Simulation summary

binary-encounter-Bethe (BEB) theory on G0W0 levels//ωB97X-D3(BJ) run on gaseous SiH2(NCO), name: dihydrido(isocyanato)silicon (remark: this method missed its lab check) finished: peak total electron-impact ionization cross section = 8.58 Å²
DD-r2SCAN run on bixbyite In2O3 (Ia-3), Se on O's site, net spin 1 μB at charge +1 and 0 μB at charge 0 (remark: one charge is never the lowest (negative U)) finished: mass-weighted displacement ΔQ between the charge states (+1/0) = 4.64 amu^½ Å, largest displacement of an atom between the charge states (+1/0) = 0.35 Å
rev-vdW-DF2 run on otherwise H-passivated (110) surface of Si, band of the rock of SiH3 bonded to Si (mixed with the motion of the slab's own bonds; 2 modes per cell) at the reacting site after the step SiH3CH3(g) → SiH3* + CH3* (at two bonded surface atoms (bare Si and bare Si)), cell area 1.3 nm² (remark: not checked against measurements; the product may have lower forms) finished: infrared intensity (per cell, field normal to the surface) = 1.0 km/mol
BEEF-vdW + harmonic transition-state theory on rescaled rev-vdW-DF2 geometries and vibrations run on inward diffusion of O at the Al-terminated γ-TiAl(110) surface, indices of the four-atom cell, the most weakly bound atom of an adsorbed layer of 10.2 O atoms/nm² (7 per cell), with the others left on the surface, from its most stable site on the surface to that up to 2.15 Å deep (remark: not checked against measurements; the saddle leads to a state with another adatom moved) finished: log10 of the rate constant in s⁻¹ (200 °C) = 4.3, log10 of the rate constant in s⁻¹ (300 °C) = 5.8, log10 of the rate constant in s⁻¹ (400 °C) = 6.9
r2SCAN+rVV10 run on EtOH adsorbed on β-Si3N4(10-10) with 4.5 NH2 and 4.5 NH per nm², coverage 0.76 per nm², intact finished: deformation energy of the surface = 0.12 eV, deformation energy of the adsorbate = 0.03 eV, interaction energy of the deformed adsorbate and surface = -0.91 eV, nonlocal dispersion term of the adsorption energy = -0.26 eV
HSE06 at r2SCAN's lattice run on ordered Hf0.5Zr0.5O2 (Pc), (Y(Zr)–C(O)) defect complex, polar orthorhombic phase, Hf and Zr in alternate (001) planes, charge -1, at a 4-fold site of O, C1 symmetry, local vibrational mode: the only one, an asymmetric Hf-C-Zr stretch (remark: its lab check passed, but had no case like this) finished: harmonic wavenumber = 854 cm-1
r2SCAN ΔSCF on HSE06 geometries run on bilayer of a-HfO2 on top of a-In2O3, Hf atom (bonded to 5 O at 1.89 to 2.17 Å; 3.2 Å from the defect's centre; 2.2 Å into the amorphous HfO2 from the interface) at an O vacancy with 2 La in place of 2 Hf beside it (charge +2; 1.5 Å into the amorphous HfO2 from the interface) in a stack (remark: atoms' shifts narrowly missed their lab check; one small model of the interface; includes a wider rearrangement of the stack; the frozen core made Hf's shifts 21% too large in test molecules) finished: core-level Hf 4f binding-energy shift (relative to the same atom without the defect) = -0.05 eV
harmonic transition-state theory on r2SCAN+rVV10//rev-vdW-DF2 run on Hf(HCl)NCl3(a) → HfNCl3(a) + HCl(a), HfN(100), Hf/N termination (remark: the same calculation in rev-vdW-DF2 missed its lab check on barriers; freeing the products takes more than this barrier; only an estimate, as no saddle converged; a reactant or product has no intact minimum) finished: log10 of the forward rate constant in s⁻¹ (200 °C) = 8.5, log10 of the forward rate constant in s⁻¹ (300 °C) = 9.2, log10 of the forward rate constant in s⁻¹ (400 °C) = 9.7
HSE06 on r2SCAN geometries run on amorphous In-Ga-Zn oxide (In:Ga:Zn = 1:3:6), O atom (bonded to 3 Zn; 3.97 Å from the defect) at interstitial H (charge -1; as a hydroxyl; nearest metals Zn at 2.6 Å, Zn at 2.7 Å, Zn at 2.9 Å, Ga at 3.0 Å and In at 3.2 Å) (remark: such values missed their lab check; a learned potential made the glass; it may ionize in a larger cell; metals trap two of the electrons, and in HSE06 such forms are almost never as stable as charge +1) finished: quadrupole coupling C_Q of ¹⁷O = 4.78 MHz
r2SCAN+rVV10//rev-vdW-DF2 run on reaction Al(EtCp)Cl* → AlCl* + (EtCp)* on Al-terminated Ni2Al3(10-11) (remark: the same calculation in rev-vdW-DF2 missed its lab check; DFT didn't follow the whole path) finished: activation barrier from the adsorbed reactant = 0.61 eV
r2SCAN with semicore states run on amorphous indium-gallium oxide (2:1 In:Ga), In atom (bonded to 5 O at 2.00 to 2.18 Å) (the higher in coupling of 2 such), melt-quench model no. 8, without defects (remark: such values missed their lab check, which had only other elements; a learned potential made the glass) finished: quadrupole coupling C_Q of ¹¹⁵In = 155 MHz
r2SCAN+rVV10 run on F-covered Nb(110) at a coverage of 4.3 F atoms/nm², starting from the clean surface, 0.92 nm² surface cell finished: mean Bader charge before the modification (surface Nb bonded to 1 F of the added atoms) = -0.10 e, mean Bader charge after the modification (surface Nb bonded to 1 F of the added atoms) = 0.16 e, mean length of the intact back bonds to Nb before the modification (surface Nb bonded to 1 F of the added atoms) = 2.827 Å, mean length of the intact back bonds to Nb after the modification (surface Nb bonded to 1 F of the added atoms) = 2.839 Å
r²SCAN run on Ru (ruthenium) (P63/mmc), cleavage along a (0001) plane doped with Co at Ru sites, 3.95 Co atoms/nm² (1 per 4 primitive surface cells), charge-neutral supercell, cleaved between atomic layers 2.13 Å apart (remark: this method missed its lab check) finished: change in the relaxed work of separation per Co atom (its segregation energy from the crystal to the new surface, negative if it embrittles) = -0.45 eV, relative change in the relaxed work of separation (from the pure crystal's) = -5.0 %
PBEsol (partly with r2SCAN force constants) + T-matrix and Boltzmann transport run on bromellite (beryllium oxide), P(Be) center, charge state +1, free-carrier scattering neglected, defect concentration 1 × 10²⁰ cm⁻³, directionally averaged (remark: the same calculation in r2SCAN missed its lab check on dopants that give free carriers; the defect's scattering is probably a little low; from a small supercell, whose images affect the defect strongly; rough, as an atom is too loosely held to be harmonic) finished: lattice thermal conductivity at 200 K = 127 W/(m K), lattice thermal conductivity at 400 K = 106 W/(m K), lattice thermal conductivity at 600 K = 82.3 W/(m K)
transition-state theory on HSE06-D3(BJ)//r2SCAN+rVV10 with a ωB97M-V cluster correction run on stepped (0001) surface of 4H-SiC (bilayer step height), all other surface sites capped by H, reaction CH3* + H* → CH2* + H2(g) (elimination from an adsorbed fragment; the group's H leaves with the other site's H) at two neighbouring atoms of a step's edge (C-CH3 and C-H), 2.62 nm² surface cell (remark: not checked against measurements; a lower path may exist; the saddle may be that of another motion) finished: log10 of the rate constant of crossing the barrier in s⁻¹ (1100 °C) = -0.3, log10 of the rate constant of crossing the barrier in s⁻¹ (1350 °C) = 2.2, log10 of the rate constant of crossing the barrier in s⁻¹ (1600 °C) = 4.1
r2SCAN ΔSCF on r2SCAN+rVV10 geometries run on hydroxylated monoclinic ZrO2(-111), with 4.5 bridging OH per nm², surface Zr atom (bonded to 6 O, and to N of the adsorbate; 1.6 Å below the adsorbate-free surface's top heavy atom) beside intact adsorbed N2H4, coverage 0.75 per nm² (remark: its lab check passed, but had no case like this; less sure for a transition metal in a compound) finished: core-level Zr 3d5/2 binding-energy shift (relative to the substrate's own line) = -0.27 eV, initial-state part of the Zr 3d5/2 shift (relative to the substrate's own line) = -0.38 eV, final-state (screening) part of the Zr 3d5/2 shift (relative to the substrate's own line) = 0.11 eV
RPBE ΔSCF on r2SCAN+rVV10 geometries run on clean (110) surface of RuAl, surface Ru atom (bonded to 6 Al and 4 Ru, and to Ru of the adsorbate; level with the adsorbate-free surface's top heavy atom) beside intact adsorbed RuCp2, adsorbate coverage of 1.00 per nm² (remark: its lab check passed, but had no case like this; partly dissociated, with a bond stretched by over 18%; at best metastable, as a reacted form is lower) finished: core-level Ru 3d5/2 binding-energy shift (relative to the substrate's own line) = 0.16 eV
DD-PBE0 on HSE06 geometries run on HfO2 (hafnium oxide) (Pca21), (Ta(Hf)–Sr(Hf)) defect complex, charge -2, spin 1/2, about C1 symmetry, nucleus: Hf with 7 O at 2.04 to 2.24 Å, 3.44 Å from the atom with the most spin (remark: hardly checked against measurements for such a metal; the electron may be partly the host's own; the isotropic part lacks core polarization) finished: isotropic ¹⁷⁷Hf hyperfine coupling a = 16.0 MHz, axial ¹⁷⁷Hf hyperfine coupling b (A∥ = a + 2b) = -0.31 MHz
HSE06 on r2SCAN geometries run on GaP (F-43m) at a substitutional Mg doping level of 7.7×10²⁰ cm⁻³ (Ga-site dopant fraction x = 3.12%), periodic charge-neutral doping, pristine r2SCAN lattice constants, SOC not included (remark: this method missed its lab check) finished: optical effective mass of the holes = 0.470 m_e, unscreened plasma energy = 1.50 eV
r²SCAN run on amorphous In-Ga-Zn-O (In:Ga:Zn = 1:2:1), O atom (of a hydroxyl; neighbours Ga at 1.87 Å (which has 4 O), Zn at 2.28 Å (3 O), In at 2.41 Å (6 O); H at 0.973 Å; 0.97 Å from the defect) at interstitial H (charge -1; as a hydroxyl; nearest metals Zn at 2.2 Å, Ga at 2.2 Å, In at 2.7 Å, Zn at 2.8 Å and Ga at 3.1 Å) (remark: not checked against measurements; a learned potential made the glass; metals trap two of the electrons, and in HSE06 such forms are almost never as stable as charge +1; without the cell's charged background, about 0.2 eV higher per unit of positive charge; with the core hole its sign may differ) finished: initial-state O 1s binding-energy shift (relative to its element's mean in the defect-free film) = 0.75 eV, initial-state O 1s binding-energy shift (relative to the same atom without the defect) = 0.34 eV
HSE06-D3(BJ)//r2SCAN+rVV10 run on α-cristobalite SiO2(101) with 4.9 single silanols per nm², reaction O-AlEt2* + H2 → O-AlHEt* + C2H6 (co-reactant's ligand exchange; following O-H* + AlEt3 → O-AlEt2* + C2H6; the grafted Al is bonded to one O and one OH of the surface), 1.63 nm² cell finished: lowest unoccupied level of the slab (after the step, with any gaseous product gone, relative to vacuum) = -1.47 eV
r²SCAN run on amorphous gallium-zinc oxide (2:1 Ga:Zn), Ga atom (bonded to 4 O; 3.84 Å from the defect) (the higher in coupling of 2 such) at an O vacancy with one H 2.5 Å away (charge -1; as H on metal; the missing O was bonded to 2 Ga and 2 Zn; the metals nearest to the vacant site are Zn at 1.6 Å, Ga at 2.1 Å, Ga at 2.2 Å, Zn at 2.4 Å and Ga at 3.6 Å) (remark: such values missed their lab check; a learned potential made the glass; metals trap two of the electrons; the sign means little, as η is near 1) finished: quadrupole coupling C_Q of ⁷¹Ga = 17.7 MHz, field-gradient asymmetry η = 1
PBE0-D3(BJ)//ωB97X-D3(BJ) run on vapor-phase ligand metathesis of SiH2I2 with SiH(CH3)3 giving SiH3I and SiI(CH3)3 (remark: not checked against measurements; part of the path wasn't followed, so the barrier may be higher) finished: activation enthalpy at 298 K (from separated reactants, singlet path) = 119.6 kJ/mol
rev-vdW-DF2 run on bare (111)-oriented rhodium surface, ordered monolayer of the phosphonic acid C11H25O4P (R-PO(OH)2 → RPO3H* + ½ H2, R = 11-hydroxyundecyl), 4.6 × 10¹⁴ molecules/cm², 2 per cell (remark: this kind of calculation missed its lab check; such tilts were far too large) finished: mean tilt of the tails from the surface normal = 35.5 degrees